DFT results

B2GP-PLYP-D3(BJ)//ωB97X-D3(BJ) gives the gas-phase dissociative ionization e⁻ + Nb(NtBu)Cl → Nb(NtBu)⁺ + Cl + 2 e⁻ (remark: not checked against measurements) a thermochemical threshold Eth(0 K) of 11.20 eV.

CCSD(T)//ωB97X-D3(BJ) predicts that the gas-phase dissociative ionization e⁻ + BH2(SiMe3) → BH(SiMe3)⁺ + H + 2 e⁻ (remark: not checked against measurements) has a thermochemical threshold Eth(0 K) of 11.14 eV.